First-principles data

CoPd2 in Cmcm; MACE-MPA-0 (machine-learned potential); bulk modulus 170 GPa